Simulation summary

- substitutional F_O defect at the (010) 180° domain wall of Pca2_1 Hf0.5Zr0.5O2, tetragonal pattern maintained, in-register polar layers, cation planes alternating along the c axis, defect charge +1, position (0.25, 0.75, 0.25) in nonpolar parent coordinates, O site with CN = 3, DW area per defect 53 Å²: LDA on r2SCAN+rVV10 geometries (remark: not checked against measurements; uncorrected for its images' field, which can attract the wall) E_bind (defect–wall, positive when attractive) 0.007 eV, absolute domain-to-domain energy difference of the defect 0.012 eV
- substitutional Al_Hf defect at the (100) 180° domain wall of Pca2_1 HfO2, with the tetragonal pattern reversed and the polar layers in register, charge -1, defect at (0, 0, 0) of the non-polar parent's cell, one defect per 51 Å² of wall: HSE06 on r2SCAN+rVV10 geometries (remark: not checked against measurements; the wall slides freely from some places; the wall is held partway through a step, so it depends on the defects' spacing; uncorrected for its images' field, which can attract the wall) E_bind (defect–wall, positive when attractive) 0.279 eV
- Mn_Ti defect at a head-to-tail 90° (101) domain wall in tetragonal PbTiO3, defect of charge 0 located at (0.5, 0.5, 0.5) in the paraelectric parent cell, one per 89 Å² of wall area: r2SCAN on r2SCAN+rVV10 geometries (remark: not checked against measurements) E_bind (defect–wall, positive when attractive) 0.072 eV, absolute domain-to-domain energy difference of the defect 0.001 eV
- boron–scandium pair on the gallium sublattice at the 180-degree (10-10) domain wall in wurtzite-type GaN, zigzag-type inversion domain wall (IDB*), charge 0, defect occupying (0.333, 0.667, 0) and (-0.333, 0.333, -0.5) of the non-polar reference cell, one per 99 Å² of wall: PBEsol on r2SCAN+rVV10 geometries (remark: not checked against measurements) E_bind (defect–wall, positive when attractive) 0.200 eV, absolute domain-to-domain energy difference of the defect 0.071 eV
- polar orthorhombic Pca2₁ Hf0.5Zr0.5O2 with Al on an Hf site paired with a vacant O site at the 180° domain wall on (010), tetragonal pattern maintained, in-register polar layers, cation planes alternating along the c axis, defect charge +1, sites (0, 0, 0) and (0.25, -0.25, 0.25) in nonpolar parent coordinates, O site with CN = 3, DW area per defect 53 Å²: LDA on r2SCAN+rVV10 geometries (remark: not checked against measurements; the defect partly reverses its neighbours; the wall slides freely from some places; uncorrected for its images' field, which can attract the wall) E_bind (defect–wall, positive when attractive) 0.330 eV
- B on the Al site at the 180° domain boundary on the (21-30) plane in wurtzite AlN, +2% biaxial basal-plane strain, IDB* whose step shifts kinks spaced 2½ cells apart, defect in charge state 0, 82 Å² of boundary per defect: HSE06 on r2SCAN+rVV10 geometries (remark: not checked against measurements) E_bind (defect–wall, positive when attractive) 0.149 eV, absolute domain-to-domain energy difference of the defect 0.000 eV
- Nb in place of Ta at the 180° domain wall on (11-20) in R3c LiTaO3, the Y wall, charge 0, defect at (0.5, 0.5, 0.5) of the non-polar parent's rhombohedral cell, one defect per 81 Å² of wall: PBEsol on r2SCAN+rVV10 geometries (remark: not checked against measurements) E_bind (defect–wall, positive when attractive) -0.006 eV, absolute domain-to-domain energy difference of the defect 0.001 eV
- polar orthorhombic Pca2₁ Hf0.5Zr0.5O2 with La on an Hf site paired with a vacant O site at the 180° domain wall on (100), tetragonal mode reversed, polar layers unshifted, cations ordered in alternating (001) planes, net defect charge +1, positions (0, 0, 0) and (-0.25, -0.25, 0.25) in the non-polar parent unit cell, O site with CN = 3, 51 Å² of wall per defect pair: HSE06 on r2SCAN+rVV10 geometries (remark: not checked against measurements; a lower state, in which the wall leaves or distant rows reverse, isn't counted; the wall slides freely from some places; the wall is held partway through a step, so it depends on the defects' spacing; uncorrected for its images' field, which can attract the wall) E_bind (defect–wall, positive when attractive) 1.151 eV